A neutral native H interstitial in ScAgH4Cr2O10 in #2 (simulation box of 36 atoms) was studied in r²SCAN+rVV10, where its total magnetic moment per cell equals 1 μB.
Mn-site Bi in manganous oxide (MnO) in #166 ((0001)-oriented, in-plane biaxial strain of -3.6%, 1 of 14 sites doped) was studied in DFT-PBEsol (remark: doubtful: the moment doesn't fit the electron count, so bands are partly filled on this k-mesh), where its total magnetic moment per cell equals 4.47 μB and its largest atomic spin magnetic moment equals 4.196 μB.
Within PBEsol+SOC, O-site P (site 5 of 5) in zinc indium oxide (Zn2In2O5) in #160 (sublattice concentration 1/20) is found to have a total magnetic moment per cell of 1.003 μB, a largest atomic spin magnetic moment of 0.257 μB and a largest magnitude of the atomic orbital moment μL of 0.001 μB.
Within DFT (LDA), a neutral vacant H site in a sheet of VSe2H (simulation box of 48 atoms) is found to have a total magnetic moment per cell of 1 μB and a largest atomic spin magnetic moment of 0.317 μB.
Within DFT-PBEsol, a neutral vacant Sb site (site 1 of 3) in InAl5P3Sb3 in #156 (simulation box of 48 atoms) (remark: doubtful: the moment doesn't fit the electron count, so bands are partly filled on this k-mesh) is found to have a total magnetic moment per cell of 0.772 μB and a largest atomic spin magnetic moment of 0.066 μB.
Within DFT-HSE06, a neutral vacant As site (site 1 of 4) in Ga4BAs4Sb in #160 (simulation box of 40 atoms) (remark: doubtful) is found to have a total magnetic moment per cell of 0.000 μB and a largest atomic spin magnetic moment of 0.000 μB.
Within DFT-PBEsol, a neutral Ca interstitial in BaCa3Se4 in P63/mmc (48-atom cell) (remark: doubtful) is found to have a total magnetic moment per cell of 0.445 μB and a largest atomic spin magnetic moment of 0.030 μB.
A neutral B vacancy in LiSr4B3N6 in Im-3m (28-atom cell) was studied in DFT-r2SCAN, where its total magnetic moment per cell equals 1 μB and its largest atomic spin magnetic moment equals 0.236 μB.
Cd-site In (site 2 of 2) in cadmium zinc sulfide (CdZn2S3) in #8 (sublattice concentration 1/6) was studied in DD-RSH-CAM (remark: doubtful), where its total magnetic moment per cell equals 1 μB.
A neutral Mg vacancy in MgZnO2 in P63mc (32-atom cell) was studied in DFT (LDA), where its total magnetic moment per cell equals 1.967 μB and its largest atomic spin magnetic moment equals 0.377 μB.
Within DFT-PBEsol, Te-site P (next to 1 Bi and 5 Sb) in a sheet of BiSb3Se4Te2 (sublattice concentration 1/4) (remark: doubtful: the moment doesn't fit the electron count, so bands are partly filled on this k-mesh) is found to have a total magnetic moment per cell of 0.712 μB and a largest atomic spin magnetic moment of 0.072 μB.
Within Hartree-Fock, Hg-site Ga in ordered Mg0.75Hg0.25Te in #215 (sublattice concentration 1/4) is found to have a total magnetic moment per cell of 1 μB and a largest atomic spin magnetic moment of 0.282 μB.
Within r²SCAN+D3(BJ)-ATM, a neutral F vacancy (site 1 of 2) in LiVF6 in C2/m (32-atom cell) is found to have a total magnetic moment per cell of 1 μB and a largest atomic spin magnetic moment of 0.587 μB.
Within DFT-r2SCAN, a neutral vacant Cl site in rubidium magnesium iridium chloride (RbMgIrCl6) in #149 (simulation box of 27 atoms) is found to have a total magnetic moment per cell of 1 μB and a largest atomic spin magnetic moment of 0.623 μB.
Au substituting for Mo (site 1 of 2) in β-MgMoO4 in C2/m (1 in 4) was studied in DFT-r2SCAN, where its total magnetic moment per cell equals 3 μB and its largest atomic spin magnetic moment equals 0.750 μB.
A neutral vacant Zn site (6-fold site) in magnesium zinc tungsten oxide (MgZn2WO6) in #146 (simulation box of 40 atoms) was studied in DFT-r2SCAN, where its total magnetic moment per cell equals 2.001 μB and its largest atomic spin magnetic moment equals 0.178 μB.
Within DFT (LDA), neutral Si on the Ru site (site 1 of 3) in tantalum ruthenium silicide (Ta2Ru3Si2) in #160 (simulation box of 28 atoms) (remark: doubtful) is found to have a total magnetic moment per cell of 0.000 μB.
Within DFT-r2SCAN, a neutral vacant C site (3-fold site) in lead(II) squarate (PbC4O4) in #141 (simulation box of 36 atoms) is found to have a total magnetic moment per cell of 2 μB and a largest atomic spin magnetic moment of 0.686 μB.
A neutral vacant Cl site (next to 1 Cd and 2 Mg) in a sheet of magnesium cadmium chloride (MgCd2Cl6) (simulation box of 27 atoms) was studied in PBEsol+D3 (remark: doubtful), where its total magnetic moment per cell equals 0.000 μB and its largest atomic spin magnetic moment equals 0.000 μB.
A neutral F vacancy (site 3 of 3) in CaCoF5 in C2/c (28-atom cell) was studied in SOGGA (remark: not the ground state), where its total magnetic moment per cell equals 15 μB and its largest atomic spin magnetic moment equals 3.071 μB.
Within r²SCAN+D3(BJ), Ge-site P in gamma-magnesium orthogermanate (sublattice concentration 1/8) (remark: doubtful) is found to have a total magnetic moment per cell of 0.405 μB and a largest atomic spin magnetic moment of 0.012 μB.
Pt substituting for Cu in RuNi2Cu in Cm (1 in 9) was studied in DFT-r2SCAN (remark: doubtful), where its total magnetic moment per cell equals 18.03 μB.
Bi-site Mg (site 2 of 2) in strontium bismuth oxide (SrBi2O4) in #12 (sublattice concentration 1/8) was studied in r²SCAN+D3(BJ), where its total magnetic moment per cell equals 1 μB and its largest atomic spin magnetic moment equals 0.787 μB.
Within LAK, Ge-site Ag in magnesium germanium diphosphide (MgGeP2) in #122 (12.5% Ag substitution) is found to have a total magnetic moment per cell of 3 μB and a largest atomic spin magnetic moment of 0.345 μB.